We ran harmonic transition-state theory on optB88-vdW//rev-vdW-DF2 on the dissociation of adsorbed Hf(CH3O)(CH3) to adsorbed Hf(CH3) and CH3O on Si-terminated HfSi(210) (lattice constants b < c < a) (remark: the same calculation in rev-vdW-DF2 missed its lab check on barriers) and found that its 200 °C forward rate constant, log10(k/s⁻¹) is -3.1, its 300 °C forward rate constant, log10(k/s⁻¹) is -0.3, its 400 °C forward rate constant, log10(k/s⁻¹) is 1.7 and its log10 of the backward rate constant in site⁻¹ s⁻¹ at 300 °C and unit coverages is 8.0.
When the decomposition of adsorbed SiH3N(CH3)2 to adsorbed SiH2N(CH3)2 and adsorbed H on silicon-terminated tetragonal MoSi2(112) with 16.9 extra silicon atoms preadsorbed per square nanometer (in-plane cell area 1.24 nm²) is calculated with harmonic transition-state theory on RPBE//rev-vdW-DF2 (remark: the surface itself rearranges; the layer has a lower arrangement that the search missed; the layer rearranges into a lower form than its reference; may be too fast, as any rise to the separated fragments isn't counted), the 200 °C forward rate constant, log10(k/s⁻¹) is 0.2, the 300 °C forward rate constant, log10(k/s⁻¹) is 2.2 and the 400 °C forward rate constant, log10(k/s⁻¹) is 3.7.
We ran rev-vdW-DF2 on cyclo-C(CH2CH2)CHCHCHCH_ads at the Al/Ru-terminated RuAl(110) surface and found that its shortest interfacial C–Ru bond, adsorbate C to surface Ru is 2.13 angstrom, its shortest interfacial H–Ru bond, adsorbate H to surface Ru is 1.95 angstrom, its shortest interfacial C–Al bond, adsorbate C to surface Al is 2.44 angstrom, its d(C–H) in the adsorbate is 1.17 angstrom and its r_max(C–C), adsorbate-internal bonds is 1.55 angstrom.
When a Ga dangling bond (backed by three N) with added F (charge 0; at the interface at the metal face (0001) of Al0.25Ga0.75N; nearest its centre are F at 1.6 Å, Ga at 1.6 Å and O at 1.8 Å) in a stack of SiO2/Al0.25Ga0.75N system (polar Al0.25Ga0.75N orientations) is calculated with PBEsol on HSE06 geometries (remark: atoms' shifts narrowly missed their lab check; one small model of the interface; the passivant doesn't stay bonded at the defect; the defect has rebonded away from its first site), the defect-induced initial-state ΔE_B(Ga 2p) for one atom at a distance of 1.6 Å from the defect center is 0.77 eV, the defect-induced initial-state ΔE_B(O 1s) for one atom at a distance of 1.8 Å from the defect center is 1.13 eV, the defect-induced initial-state ΔE_B(N 1s) for one atom at a distance of 1.8 Å from the defect center is -0.34 eV, the defect-induced initial-state ΔE_B(Al 2p) for one atom at a distance of 1.9 Å from the defect center is -1.25 eV, the defect-induced initial-state ΔE_B(N 1s) for one atom at a distance of 2.5 Å from the defect center is 0.53 eV and the defect-induced initial-state ΔE_B(Ga 2p) for one atom at a distance of 2.8 Å from the defect center is 0.55 eV.
When tungsten incorporated on the aluminum sublattice (W_Al) in cubic PtAl2 [Fm-3m] is calculated with PBEsol on r2SCAN geometries (remark: not checked against measurements), the solution energy of W relative to bulk W and bulk Al is 2.69 eV.
When Hf on Ge's site next to P on Ge's site in alpha-quartz GeO2 [P3121] (charge 0, spin 1/2, about C1 symmetry, nucleus: Hf with 5 O at 1.92 to 2.23 Å, part of the defect, 4.63 Å from the atom with the most spin) is calculated with HSE06 (remark: this charge is never the stable one; the isotropic part lacks core polarization), the Hf-177 isotropic HFCC is 6.74 MHz and the dipolar ¹⁷⁷Hf hyperfine coupling constant T (A∥ = a_iso + 2T) is 0.60 MHz.
We ran PBEsol (partly with r2SCAN force constants) + T-matrix on Ge on Si's site in beta-Si3N4 [P63/m] (charge -2, Ge relaxed off the site, like an interstitial beside a vacancy) (remark: not checked against measurements; the defect's scattering is probably a little low; a charged defect's resonance can depend on the cell's size; this method makes the pure crystal's conductivity far too high) and found that its lowest resonance frequency in phonon scattering from the phase shifts, including broad resonances is 3.9 THz.
When polar orthorhombic (Pca21) Hf0.5Zr0.5O2 with Se on 1.56% of the anion sites (stress-free boundary conditions, one quasirandom Hf16Zr16O63Se simulation cell, whole-cell polarization switching that swaps polar and spacer layers) is calculated with PBEsol (remark: the same calculation in r2SCAN+rVV10 missed its lab check; another path to the same state is lower; real films switch at far lower fields), the intrinsic coercive field for forward switching, from the steepest slope of the energy path is 15.3 MV/cm and the intrinsic E_c from the steepest slope of the path (backward) is 10.2 MV/cm.
When the reaction Ir(EtCp)(chd)* + H* → Ir(chd)* + EtCpH* on Ir(211) precovered with 5.5 H per nm² (1.82 nm² cell, EtCpH: 1-ethylcyclopentadiene, chd: 1,3-cyclohexadiene) is calculated with optB88-vdW//rev-vdW-DF2 (remark: the same calculation in rev-vdW-DF2 missed its lab check on clean surfaces' barriers; an adsorbate's ring lies on the surface, and has nearly left its metal), the E_a relative to separately adsorbed reactants is 1.54 eV.
We ran rev-vdW-DF2//r2SCAN+rVV10 on the reaction Cu(PF3)2* + 2 Cl* → Cu vacancy + CuCl2(PF3)2(g) at a top Cu atom (originally bonded to 4 Cl) on CuCl2(001) (surface area of 1.67 nm² per cell) (remark: not checked against measurements; a lower magnetic state may exist; an electron also moves, which the equation doesn't show; another spin state is close in energy; its electronic state is in doubt) and found that its desorption energy of the volatile etch product is 1.88 eV.
We ran r2SCAN on Ti2AlC [P63/mmc] (MAX-phase structure, in tension along [10-10], other stresses relaxed) (remark: past the first instability in r2SCAN) and found that its [-12-10] lateral strain at a longitudinal tensile strain of 15% is -1.9 %, its [-12-10] lateral strain at a longitudinal tensile strain of 17.5% is -2.2 %, its [-12-10] lateral strain at a longitudinal tensile strain of 20% is -2.5 %, its [-12-10] lateral strain at a longitudinal tensile strain of 22.5% is -2.8 % and its [-12-10] lateral strain at a longitudinal tensile strain of 25% is -2.8 %.
When the reaction Ge-Ge + CH3OH → Ge-OCH3 + H-Ge of one molecule with one Ge-Ge bond in amorphous phase of GeSe (at a 2.72 Å bond chosen as representative, where the Ge under attack is bound to 2 Se and 1 Ge and the departing Ge to 2 Se and 2 Ge, the latter's back bonds at 114°, 115° and 127° to the bond) is calculated with r2SCAN on r2SCAN+rVV10 geometries (remark: the same calculation in r2SCAN+rVV10 missed its lab check on reaction energies; a learned potential made the glass; includes a lasting rearrangement of the glass), the product-state energy with the free molecule plus empty glass as the zero of energy (negative = more stable) is 1.44 eV.
When an O atom (bonded to 1 In and 3 Zn; 3.14 Å from the defect) at interstitial H (charge -1; as H on metal; nearest metals Zn at 1.6 Å, Zn at 1.9 Å, In at 2.0 Å, Zn at 2.2 Å and In at 3.4 Å) in amorphous In-Ga-Zn oxide (In:Ga:Zn = 5:1:6) is calculated with r2SCAN (remark: not checked against measurements; a learned potential made the glass; usually not the lowest form at this charge; without the cell's charged background, about 0.2 eV higher per unit of positive charge; with the core hole its sign may differ), the ΔE_B(O 1s, initial state) with respect to the pristine-film O average is -0.24 eV and the initial-state O 1s core-level binding energy shift relative to the same atom in the defect-free structure is 0.02 eV.
When a surface Co atom (bonded to 9 Co, and to 2 C of the adsorbate; 0.1 Å above the adsorbate-free surface's top heavy atom; one of 2 alike) beside intact adsorbed Pt(MeCp)Me3 on clean Co(0001) (adsorbed at a surface density of 1.19 × 10¹⁴ per cm²) is calculated with r2SCAN on r2SCAN+rVV10 geometries (remark: at best metastable, as a reacted form is lower), the ground-state QTAIM charge of Co is 0.09 e, the final-state Bader charge of Co, including the core-hole charge is -0.01 e, the ground-state spin moment localized on Co is 1.71 μ_B and the Co local magnetic moment (spin part, with core hole) is 0.45 μ_B.
We ran r2SCAN+rVV10 on the band of the symmetric Ru-C stretch of CH3 bonded to three Ru (one mode per cell) at the reacting site after the step AlMe3 → AlMe2* + Me* on Ru(0001) with hcp-site O at one-quarter-monolayer coverage in a (2×2) arrangement (in-plane cell area of 1.0 nm²) (remark: not checked against measurements; the product may have lower forms) and found that its I_IR per cell (E ⊥ surface) is 0.5 km/mol.
We ran binary-encounter-Bethe (BEB) theory on G0W0 levels//ωB97X-D3(BJ) on gaseous PF2Br (name: bromodifluorophosphine) (remark: not checked against measurements) and found that its total electron ionization cross section at 12 eV is 0.180 Å², its total electron ionization cross section at 15 eV is 1.16 Å², its total electron ionization cross section at 20 eV is 2.91 Å², its total electron ionization cross section at 30 eV is 5.74 Å², its total electron ionization cross section at 50 eV is 8.22 Å² and its total electron ionization cross section at 70 eV is 8.90 Å².
We ran r2SCAN+rVV10 on polar orthorhombic (Pca21) ZrO2 with La on 6.25% of the cation sites and Nb on 6.25% of the cation sites ((001) film at +2% biaxial strain, one quasi-random Zr28La2Nb2O64 cell, uniform polarization reversal with oxygen crossing the cation planes, through Pbcm) (remark: not checked against measurements) and found that its barrier height for polarization switching is 135.9 meV per formula unit, its relative energy of the reversed state (initial state = 0, dopants not redistributed) is 0.9 meV per formula unit and its spontaneous polarization P_s (half the switched charge along c) is 72.7 μC cm⁻².
We ran r2SCAN on HSE06 geometries on technetium incorporated on the titanium sublattice (Tc_Ti) in rutile TiO2 [P42/mnm] (q = -2, S = 3/2, approximate Cs symmetry) (remark: this charge is never the stable one) and found that its net spin magnetization summed over all O sites is 0.37 electrons, its net spin magnetization summed over all Tc sites is 1.68 electrons and its net spin magnetization summed over all Ti sites is 0.96 electrons.
When a pair made of a vacant indium site and titanium incorporated on the indium sublattice (Va_In–Ti_In) in cubic In2O3 (at In sites with 6 O neighbors (average 2.18 Å) and 6 O neighbors (average 2.19 Å), spin moment 1 μB in the -1 charge state and 0 μB in the -2 charge state, with the -1 charge state in a metastable structure) is calculated with r2SCAN (remark: one charge is never the lowest (negative U); such energies were too low in their lab check), the optical ionization energy (vertical) for electron detrapping from charge -2 is 1.26 eV.
We ran r2SCAN on polar orthorhombic (Pca21) ZrO2 with Ca on 6.25% of the cation sites and Mo on 6.25% of the cation sites (fully relaxed, single Zr28Ca2Mo2O64 SQS) (remark: not checked against measurements; uncertain, as one strain is very soft) and found that its Hill bulk modulus, B_H is 157 GPa and its shear modulus G (VRH) is 91 GPa.
We ran r2SCAN+rVV10 on the reaction O-GaMe2* + Me2NNH2 → O-GaMe(NHNMe2)* + CH4 (co-reactant's ligand exchange; following O-H* + GaMe3 → O-GaMe2* + CH4; the grafted Ga is bonded to one O and one OH of the surface) on α-cristobalite SiO2(101) with 4.9 single silanols per nm² (1.63 nm² cell) and found that its position of the slab's highest filled level on the vacuum scale prior to the reaction step is -6.75 eV, its position of the initial slab's lowest empty electronic state relative to E_vac is -1.49 eV and its outward dipole change Δμ per cell (TS − initial surface) is 0.86 e Å.
When a free-standing (001) film of 6 cation layers cut from monoclinic (P21/c) ZrO2 (2×1 cell, bare, doped with 2 Sm for Zr and 1 O vacancy per 54 Å² cell, dopants in the middle layers) is calculated with r2SCAN+rVV10 (remark: not checked against measurements; the doped film is only metastable), the mean doping-induced bond-vector change in cation layer 1 from the surface, averaged over both faces is 0.19 angstrom, the mean doping-induced bond-vector change in cation layer 2 from the surface, averaged over both faces is 0.32 angstrom and the mean doping-induced bond-vector change in cation layer 3 from the surface, averaged over both faces is 0.38 angstrom.
When the reaction of H3PO4 with Hf(OH)2F–OHf(OH)3 (model compound for HfO2) that cleaves the Hf–O linkage in aqueous solution (extra explicit waters: 3, etchant: 1 M, path: new group binds to the metal first) is calculated with LC-ωPBE-D3(BJ)/SMD//B3LYP-D4 (remark: this method missed its lab check; includes the metal's uptake of water; the metal may hold too few waters; forms with a further bridge, which can be much lower, were left out), the Gibbs energy of activation Δ‡G for TS1 measured from the isolated reactants (formation of the Hf-O bond, 25 °C) is -102.3 kJ mol⁻¹, the ΔG of the first intermediate (bond unbroken, new non-aqua ligand on the metal) vs. separated reactants at 25 °C is -162.3 kJ mol⁻¹, the Gibbs free energy of the second transition state (H transfer) relative to the separated reactants at 25 °C is -147.6 kJ mol⁻¹, the ΔG(separated reactants → Int2) at 25 °C, with the bond still intact and a new ligand other than water on the metal is -160.1 kJ mol⁻¹ and the Gibbs free energy change from the isolated reactants to transition state 3 (hafnium–oxygen bond scission) at 25 °C is -115.7 kJ mol⁻¹.
When MoF5 + SiH2I2 → MoF4I + SiH2FI (gas-phase ligand exchange) is calculated with ωB97M-V//ωB97X-D3(BJ) (remark: not checked against measurements), the enthalpy of reaction at 298 K is -58.2 kJ mol⁻¹, the ΔG_rxn (100 °C, 1 bar) is -57.9 kJ mol⁻¹, the ΔG_rxn (200 °C, 1 bar) is -58.3 kJ mol⁻¹, the ΔG_rxn (300 °C, 1 bar) is -58.8 kJ mol⁻¹ and the ΔG_rxn (400 °C, 1 bar) is -59.2 kJ mol⁻¹.
When the reaction Mo(PhEt)2* → Mo(PhEt)* + PhEt* on Mo(321) (PhEt: ethylbenzene) is calculated with harmonic transition-state theory on optB88-vdW//rev-vdW-DF2 (remark: the same calculation in rev-vdW-DF2 missed its lab check on barriers; an adsorbate's ring lies on the surface, and has nearly left its metal; the barrier may be too low, as DFT didn't follow the whole path), the 200 °C forward rate constant, log10(k/s⁻¹) is 10.0, the 300 °C forward rate constant, log10(k/s⁻¹) is 10.6, the 400 °C forward rate constant, log10(k/s⁻¹) is 10.9 and the log10 of the backward rate constant in site⁻¹ s⁻¹ at 300 °C and unit coverages is 7.7.
When the splitting of TaO(OH)2-OTaO(OH)2 (model cluster for Ta2O5) at its Ta–O bond by the HF2⁻ anion together with the NH4⁺ cation in aqueous medium (3 more waters included explicitly, 1 mol dm⁻³ etchant with its components already associated, metal first takes up the new ligand) is calculated with ωB97M-V/SMD//B3LYP-D4 (remark: this method missed its lab check; includes the metal's uptake of water; the metal may hold too few waters; forms with a further bridge, which can be much lower, were left out), the electronic energy of the post-reactive complex measured from the reactants at infinite separation is -206.7 kJ mol⁻¹.
We ran ωB97M-V/SMD//B3LYP-D4 with no outer waters on the aqueous equilibrium [Zn(H2O)6]²⁺ + C6H12NO4⁻ ⇌ [Zn(C6H12NO4)(H2O)2]⁺ + 4 H2O (ligand, in any protonation state: bicinate) (remark: this method missed its lab check; the method's mean absolute error on like measurements is 9.3 log units) and found that its log10 of the complex formation constant at 25 °C is 17.4 and its standard reaction free energy ΔG° at 25 °C is -99.1 kJ mol⁻¹.
We ran r2SCAN on Sc,H-codoped monoclinic Hf0.5Zr0.5O2 (P21/c) with Sc on 6.25% of cation sites and H on 3.12% of anion sites (fully relaxed, single Hf15Zr15Sc2O62H2 SQS) (remark: not checked against measurements) and found that its energy relative to the polar orthorhombic Pca2_1 phase is -60.0 meV per formula unit.
When the gas-phase dissociative ionization e⁻ + MnCp(CO)2(NCMe) → Mn(CO)2(NCMe) + Cp⁺ + 2 e⁻ (NCMe: acetonitrile) is calculated with PBE0-D3(BJ)//ωB97X-D3(BJ) (remark: not checked against measurements; the double hybrid and the other functionals disagree), the 0 K thermochemical limit for the reaction is 11.83 eV.
We ran r2SCAN on the recoil ejection of H from the surface of initially clean m-HfO2(-111) carrying 0.8 added HBr per nm² (H coordinated to 1 O of the surface, topmost atom 0.39 Å higher, H kicked straight out along the normal, lateral cell area 1.31 nm², 0 K) and found that its interatomic distance in the H–O bond to the surface before momentum transfer is 0.97 angstrom, its Bader effective charge of the struck hydrogen atom before momentum transfer is 0.65 e and its average QTAIM charge of the O atoms directly bonded to it before the impulse is -1.32 e.
When Sc on Si's site next to a vacancy of C in 4H-SiC [P63mc] (on the hexagonal site of C and the quasi-cubic site of Si, net spin 1 μB at charge 0 and 0 μB at charge -1) is calculated with r2SCAN (remark: the spin is unsure; such energies were too low in their lab check), the vertical transition energy for radiative electron capture, initial charge state 0 is 0.52 eV, the optical ionization energy (vertical) for electron detrapping from charge -1 is 1.32 eV, the vertical emission energy for radiative hole capture at charge state -1 is 1.29 eV and the vertical hole photoionization energy of the defect in charge state 0 is 2.08 eV.
We ran r2SCAN-D4//ωB97X-D3(BJ) on the gas-phase dissociative ionization e⁻ + IrCp(vtms) → Ir(vtms) + Cp⁺ + 2 e⁻ (vtms: vinyltrimethylsilane) (remark: not checked against measurements) and found that its 0 K thermochemical limit for the reaction is 12.35 eV.